compound; symmetry; case; method; remark; result
β-MnSe; -; -; r²SCAN+rVV10; -; net spin moment 0.00 μB per atom
rhombohedral TiMoRe2; No. 160; -; r²SCAN, for the best-conducting or the mean polarisation; above a zero of ε1 at 0.46 eV that is too damped to count; lowest plasmon energy (best-conducting or mean polarization) 15.84 eV
tetragonal Sc3C4; No. 87; -; r²SCAN; -; "energy relative to the most stable decomposition products 40 meV atom⁻¹; Fermi-level density of states 0.30 per eV per atom"
BiInSe2; R-3m; -; r²SCAN+rVV10; -; "mass per unit volume 7.13 g/cm³; energy relative to the most stable decomposition products 90 meV atom⁻¹; cohesive energy 3.08 eV per atom; Fermi-level density of states 0.03 per eV per atom"
orthorhombic CsZnInAs2; No. 62; wavelength: 940, thickness: 600, diameter: 5, bias: 1.2, gap: HSE06, bands: hse06; HSE06, with r²SCAN's spin-orbit correction; -; calculated band gap energy E_g of the photodiode material 0.72 eV
tetragonal HfZr2TiHg4; No. 123; -; GGA-PBEsol; -; "modulus of rigidity 45 GPa; elastic modulus 120 GPa"
triclinic Be3GePN5; No. 1; -; r²SCAN; -; "mass per unit volume 4.00 g/cm³; energy relative to the most stable decomposition products 22 meV atom⁻¹; cohesive energy 5.25 eV per atom"
tetragonal BaCu2O2; No. 141; temperature: 900, bands: hse06, carriers: electrons, doping: 19; strained cells' stresses (r²SCAN+U); -; AMSET input longitudinal modulus 107 GPa
monoclinic SnWMo2O8; No. 8; -; HSE; -; calculated direct band gap 2.25 eV
orthorhombic Al3Si2; No. 51; -; GGA-PBEsol; -; cell volume per atom 17.9 Å³ per atom
BaSn7S8; R3; -; HSE06, on the structure from r²SCAN+rVV10; -; electronic contribution to the relative permittivity at the HSE06 level 8.64
Cu2BeSiSe4; I-4; -; GGA-PBEsol; -; cell volume per atom 19.3 Å³ per atom